DFT results

decomposition of adsorbed COOH to adsorbed CO and adsorbed OH on the Ru(10-11) surface
functional: harmonic transition-state theory on r²SCAN+rVV10//rev-vdW-DF2
remark: the same calculation in rev-vdW-DF2 missed its lab check on barriers
log10 of the forward rate constant in s⁻¹ at 200 °C: 8.0
log10 of the forward rate constant in s⁻¹ at 300 °C: 9.1
log10 of the forward rate constant in s⁻¹ at 400 °C: 9.9
log10(k_rev/s⁻¹) at 300 °C, per site at unit coverages: -1.8

decomposition of adsorbed CHNH to adsorbed CH and adsorbed NH on the Mo(110) surface
functional: harmonic transition-state theory on optB88-vdW//rev-vdW-DF2
remark: the same calculation in rev-vdW-DF2 missed its lab check on barriers
log10 of the forward rate constant in s⁻¹ at 200 °C: 6.8
log10 of the forward rate constant in s⁻¹ at 300 °C: 7.9
log10 of the forward rate constant in s⁻¹ at 400 °C: 8.7
log10(k_rev/s⁻¹) at 300 °C, per site at unit coverages: -3.0